Formula & Case & Functional & Remark & log10 of the net rate per site in s⁻¹ at 150 °C, for this reaction in the absence of competing ones & log10 of the net rate per site in s⁻¹ at 250 °C, for this reaction in the absence of competing ones & log10 of the net rate per site in s⁻¹ at 350 °C, for this reaction in the absence of competing ones & log10 of the net rate per site in s⁻¹ at 450 °C, for this reaction in the absence of competing ones \\
\hline
amorphous SiO$_2$ (4.1 OH/nm²) after the reaction O-H* + Ru(PhEt)(Et-chd) → O-Ru(PhEt)(Et-chd·H)* & reaction Ru(PhEt)(Et-chd·H)* + H2 → RuH(PhEt)* + Et-chd·H2, lateral cell area 1.45 nm², under 10 Pa of gas & transition-state theory on rev-vdW-DF2//r²SCAN+rVV10 & not checked against measurements; a higher saddle may lie on the way; a lower path may exist; one patch of a glass that a learned potential made; the precursor's own reaction is doubtful; the slab has a lower form & -6.4 & -4.5 & -3.2 & -2.3 \\